Computed values

Crystal & Symmetry & System & Theory & Remark & Result & experimental value \\
\hline
Sn2TiO6 & P4_2/mnm & gap: G0W0, wavelength: 589, thickness: 500 & r2SCAN with independent particles and G0W0's gap, at 589 nm & - & real part of the refractive index at 589 nm (provided the direct gap exceeds the photon energy) 2.09; optical birefringence at λ = 589 nm (provided ħω is below the direct bandgap) 0.119 & - \\
GaAg2BSe4 & I-4 & (102) slab & r2SCAN meta-GGA & - & γ_surf 0.33 J m⁻² & - \\
tribarium diarsenate & R-3m & - & r2SCAN meta-GGA & - & crystal density 5.57 g/cm^3; signed distance to the hull of all other phases (positive above) -171 meV per atom; atomization energy per atom 5.18 eV/atom & density 5.6 g/cm³ (trigonal) \\
Ir3Fe & P-6m2 & - & r2SCAN meta-GGA & - & V/N 13.8 A^3/atom & - \\
VY3O6 & R-3 & - & derived from the RPA on the spins' coupling (on r2SCAN+U's orbitals) & too small to rank the orders & RPA stabilization energy of the lowest antiferro- or ferrimagnetic order over FM 0.2 meV per magnetic atom & - \\
ordered Sr0.5Ca0.5AlSiN3 & P1 & - & r2SCAN meta-GGA & - & G-modulus 100 GPa; modulus of elasticity 251 GPa & - \\
VZr2C3 & Immm & - & r2SCAN meta-GGA & - & compression modulus 246 GPa & - \\
ordered BaHf0.125Ti0.875O3 & I4mm & (211) slab & r2SCAN meta-GGA & - & γ_surf 1.34 J m⁻² & - \\
BaAs2 & Pc & - & r2SCAN meta-GGA & - & net magnetization 0.00 Bohr magnetons per atom & - \\
FeYH4 & Cmcm & - & r2SCAN+rVV10 & - & net magnetization 0.17 Bohr magnetons per atom & - \\
AlNiTeO6 & P1 & - & r2SCAN+U & - & largest atomic magnetic moment 1.18 μB; spontaneous magnetization 0.12 T; energy change from FM to the most stable non-FM ordering 1 meV per magnetic atom & - \\
alpha-Si3N4 & P31c & (21-31) surface & r2SCAN+rVV10 & may be polar & γ_surf 3.23 J m⁻² & Si3N4 (phase not stated): mean surface energy 1.8 J/m² (powder, clean, not oxidised) \\